rutile cell of 12 TiO$_{2}$ formula units in which 2 Zn and 4 Ta occupy Ti sites, lowest arrangement found, stress-free, space group Cmmm by r2SCAN+rVV10 (remark: not checked against measurements) => normalized projection of the VBM onto O atoms 0.99, Ti contribution to the conduction band minimum 0.76, Ta contribution to the conduction band minimum 0.19, O contribution to the conduction band minimum 0.05